| compound | space group | experiment | functional | result |
|---|---|---|---|---|
| Cs2AgCuF6 | P4_2/mnm | - | r²SCAN | ΔEf -2.23 eV atom⁻¹ |
| AgMo3O6(PO4)2 | P21/m | - | r2SCAN+U | ρ 4.41 g/cm3; ΔE vs. competing phases 4 meV/atom |
| LiMg(CN2)(N3) | P2_1/m | - | r²SCAN | ΔEf -0.46 eV atom⁻¹ |
| spherocobaltite (CoCO3) | - | formation enthalpy = -716 kJ/mol (hexagonal) | r2SCAN+U+rVV10 | ΔEf -1.51 eV atom⁻¹ |
| Cs2NaTlH6 | Fm-3m | - | PBE0 | ΔEf 0.00 eV atom⁻¹ |
| K2Fe2O5 | C2/m | - | r²SCAN | volume per atom 13.8 Å3/atom |
| EuYbBe2Si2 | P-3m1 | - | r²SCAN | incompressibility 70 GPa |
| La2ScAlO6 | Fm-3m | - | PBE | volume per atom 12.2 Å3/atom |